{"compound": "TmMg₅Tl₃", "space_group": "I4mm, tetragonal", "method": "DFT-r2SCAN", "volume per atom [Å^3/atom]": 23.5}